Calculated properties

Formula & Symmetry & Case & Functional & Remark & Result \\
\hline
rhodium aluminum sulfide RhAl$_{3}$S$_{6}$ & R-3, rhombohedral & +1.6% uniaxial strain parallel to [0001] & r2SCAN & - & lattice parameter along the a axis 5.987 Å; length of lattice vector c 17.09 Å; mass density 3.533 g/cc; average nearest-neighbor distance 2.386 Å; min. S–1NN distance 2.381 Å; longest S–X distance (X = first-shell neighbor) 2.442 Å \\
CdCa$_{2}$SeO$_{6}$ & R3, rhombohedral & keeping the Ca$_{2}$CdTeO$_{6}$ lattice & r²SCAN+D3(BJ)-ATM & without LO-TO splitting & highest-frequency Γ mode without LO–TO splitting 644 cm⁻¹ \\